First-principles data

TiGeMoO6 (space group Pmn21) | r2SCAN+U | ΔEf -2.39 eV per atom
VSbF₈ (space group P-1, no. 2) | r2SCAN+rVV10 | ΔEf -2.79 eV per atom